PrIn2Cl5 (Pnma) by r2SCAN+rVV10 (remark: 4f levels left out) → pressure derivative of the band gap -191 meV/GPa, theoretical V(dE_g/dV) 4.46 eV, theoretical V(∂Eg^dir/∂V) 4.64 eV, bulk modulus of elasticity 23.3 GPa
Y2AgIn (P4/mmm) by DFT-r2SCAN → orbital-resolved DOS at EF for Y 4d (eV⁻¹ per Y atom) 0.92, orbital-resolved DOS at EF for Ag 4d (eV⁻¹ per Ag atom) 0.066, orbital-resolved DOS at EF for In 5s (eV⁻¹ per In atom) 0.020, orbital-resolved DOS at EF for In 5p (eV⁻¹ per In atom) 0.32